Calculated properties

formula  symmetry  method  calculated minimum direct gap minus fundamental gap with the LAK functional [eV]
orthorhombic K2Pd3Te4  Fmmm  LAK  0.29